Q: What does r²SCAN give for a Ta atom (bonded to 1 H at 1.75 Å and 5 N at 2.13 to 2.34 Å; bonded to the added H; 4.5 Å into the electrode from the electrode's other outer plane) at interstitial H (3.2 Å into the electrode from the electrode's outer plane) in a stack of amorphous HfO2 between TaN(001) electrodes with 4.8 more O per nm² (remark: one small model of the interface; the stack has a lower, rebuilt form)?
A: The ground-state net Bader charge on the tantalum atom is 1.62 e.